Calculated properties

We ran optB88-vdW on AsSeCl (P2_1/m, #11) and found that its directional harmonic mean hole mass ⟨1/mh*⟩⁻¹ is 1.580 mₑ.

When CsH2N (P2_1/m, #11) is calculated with GGA-PBEsol (remark: without LO-TO splitting), the top zone-centre optical mode is 3347 cm⁻¹.

We ran GGA-PBEsol on ScGa4AlN6 (P3m1) and found that its C13 is 102.7 GPa, its C33 is 333.7 GPa, its C44 is 63.61 GPa, its Poisson's ratio from the Hill-averaged bulk and shear moduli is 0.296, its polycrystalline P-wave velocity is 7.546 km s⁻¹ and its speed of sound (shear waves, polycrystal) is 4.065 km s⁻¹.

We ran HSE on AuPtTi2 (P4/mmm, #123) (on the lattice of Ti2PtPd) and found that its calculated band gap is 0.00 eV.